Computed values

1. Nb2Sn (110) surface (P42/mnm, No. 136), slab: large: RPBE adsorption energy of atomic hydrogen at the GGA-RPBE level -0.99 eV
2. lithium niobite (LiNbO2), (0001) slab: RPBE adsorption energy of atomic hydrogen at the GGA-RPBE level 0.87 eV
3. L12 Ni3Ge (111) surface (Pm-3m, No. 221): RPBE adsorption energy of atomic hydrogen at the GGA-RPBE level -0.77 eV, adsorption energy of atomic sulfur at the GGA-RPBE level -1.485 eV, RPBE adsorption energy of H relative to that of S 0.72 eV
4. α-Ta2C (P-3m1): RPBE adsorption energy of atomic hydrogen at the GGA-RPBE level -1.11 eV
5. pyrite-type CdS2 (100) surface: RPBE (remark: relaxed again to a volume 9% larger than its try's) adsorption energy of atomic hydrogen at the GGA-RPBE level 0.46 eV
6. GdCdIn2 (110) surface (Cmcm, No. 63): RPBE adsorption energy of atomic hydrogen at the GGA-RPBE level 0.24 eV
7. MnFeSi2 (100) surface (P21, No. 4): RPBE adsorption energy of atomic hydrogen at the GGA-RPBE level -0.12 eV, adsorption energy of atomic chlorine at the GGA-RPBE level -0.92 eV, RPBE adsorption energy of H relative to that of Cl 0.81 eV
8. MnIr2 (001) surface (Cmcm, No. 63), slab: large: RPBE adsorption energy of atomic hydrogen at the GGA-RPBE level -0.50 eV, adsorption energy of atomic sulfur at the GGA-RPBE level -1.947 eV, RPBE adsorption energy of H relative to that of S 1.45 eV
9. Ca3YPt4 (I4/mmm, No. 139): RPBE adsorption energy of atomic hydrogen at the GGA-RPBE level -0.33 eV
10. MgZnTeSe (11-20) surface (R3m, No. 160): RPBE (remark: relaxed again to a volume 11% larger than its try's) adsorption energy of atomic hydrogen at the GGA-RPBE level 1.56 eV
11. Pr2RuIrSi2 (001) surface (P-4m2, No. 115): RPBE adsorption energy of atomic hydrogen at the GGA-RPBE level -0.106 eV, RPBE adsorption energy of CO -1.06 eV, RPBE adsorption energy difference ΔE_H − ΔE_CO 0.95 eV
12. Nb3AlB8 (0001) surface (P6/mmm, No. 191): RPBE adsorption energy of atomic hydrogen at the GGA-RPBE level -0.41 eV
13. AlV4Te8 (001) surface (C2/m, No. 12), slab: large: RPBE adsorption energy of atomic hydrogen at the GGA-RPBE level -0.52 eV, adsorption energy of atomic chlorine at the GGA-RPBE level -1.82 eV, RPBE adsorption energy of H relative to that of Cl 1.30 eV
14. Ni2Pt3 (105) surface (I4/mmm, No. 139), slab: large: RPBE adsorption energy of atomic hydrogen at the GGA-RPBE level -0.37 eV, adsorption energy of atomic sulfur at the GGA-RPBE level -1.447 eV, RPBE adsorption energy of H relative to that of S 1.07 eV
15. WMoB (Fmmm), (100) surface: RPBE adsorption energy of atomic hydrogen at the GGA-RPBE level -0.73 eV, adsorption energy of atomic nitrogen at the GGA-RPBE level -1.73 eV, RPBE adsorption energy of H relative to that of N 0.996 eV
16. Na4MnO4 (011) surface (P-1, No. 2): RPBE (remark: relaxed again to a volume 11% larger than its try's) adsorption energy of atomic hydrogen at the GGA-RPBE level 0.12 eV
17. Cu2FeGeSe4 (001) surface (I-42m, No. 121): RPBE adsorption energy of atomic hydrogen at the GGA-RPBE level 0.542 eV, RPBE adsorption energy of CO -0.50 eV, RPBE adsorption energy difference ΔE_H − ΔE_CO 1.04 eV
18. Ti5Si3 (P63/mcm): RPBE adsorption energy of atomic hydrogen at the GGA-RPBE level -1.204 eV
19. Ni3Sn-type MoRh3 (0001) surface: RPBE adsorption energy of atomic hydrogen at the GGA-RPBE level -0.56 eV, RPBE adsorption energy of OH -0.37 eV, RPBE adsorption energy difference ΔE_H − ΔE_OH -0.20 eV
20. WNi (001) surface (P21/m, No. 11): RPBE adsorption energy of atomic hydrogen at the GGA-RPBE level -0.547 eV
21. Dy2Cu2Sn (201) surface (P4/mbm, No. 127): RPBE adsorption energy of atomic hydrogen at the GGA-RPBE level -0.64 eV, RPBE adsorption energy of OH -1.76 eV, RPBE adsorption energy difference ΔE_H − ΔE_OH 1.12 eV
22. Sr2Ga3 (Cmcm), (010) surface: RPBE adsorption energy of atomic hydrogen at the GGA-RPBE level -0.19 eV
23. Ti5N4 (001) surface (I4/m, No. 87): RPBE adsorption energy of atomic hydrogen at the GGA-RPBE level -0.55 eV
24. YPd5Al2 (001) surface (I4/mmm, No. 139): RPBE adsorption energy of atomic hydrogen at the GGA-RPBE level -0.66 eV, adsorption energy of atomic sulfur at the GGA-RPBE level -2.39 eV, RPBE adsorption energy of H relative to that of S 1.73 eV